First-principles data

crystal & symmetry & case & method & remark & result \\
\hline
Pd1 Ru4 Si5 & P4/mmm & - & DFT (LDA) & doubtful: it includes the strain energy of another functional's geometry & ΔEf -0.59 eV per atom \\
C1 Se2 Ta1 V1 & P3m1 & - & HSE06+D3(BJ) & - & computed E_gap 0.00 eV \\
Mg1 Sc4 Zn3 & R-3m & cell parameters taken from Sc4Zn3Al & DFT-HSE06 & - & mean density of states in a window of roughly ±0.2 eV centred on EF 0.523 states/eV per atom \\
F6 Pb1 Sr1 & R-3 & - & DFT-PBEsol & - & average electron effective mass 0.99 m_0 \\